DFT results

compound; system; method; remark; log10 uptake rate on W(110) minus log10 uptake rate on Si3N4 at 150 °C; log10 uptake rate on W(110) minus log10 uptake rate on Si3N4 at 350 °C
bare W(110) versus amorphous Si3N4 with 4.3 NH2 and 4.3 NH per nm²; "initial uptake of HfCl4 after the inhibitor hexafluoroacetylacetone (enol) (100 Pa; a layer with a one-molecule gap in each cell wherever it stays), precursor at 10 Pa"; transition-state theory on rev-vdW-DF2//r²SCAN+rVV10 (no better than guessing on published processes); "this method missed its lab check on sticking probabilities; first steps on ideal surfaces, not a film's selectivity; one patch of a glass that a learned potential made; the slab has a lower form; this approach missed its lab check on selectivity; uptake on Si3N4 may be too high; uptake on W(110) may be too high"; 0.0; 2.3